1. dissociation of adsorbed MoOCl4 into adsorbed MoCl4 and O on Cl-precovered Mo(110) (8.0 Cl atoms per nm²), cell cross-section 1.12 nm^2: rev-vdW-DF2 (remark: the layer rearranges into a higher form than its reference, and a lower one may exist) length of the breaking Mo-O bond in the transition state 2.91 Å, rigid-slab imaginary frequency at the first-order saddle point, given as a positive number 35 1/cm, q_Bader(ads) at the TS -1.38 e, ZPE(TS) − ZPE(reactant state) -0.01 eV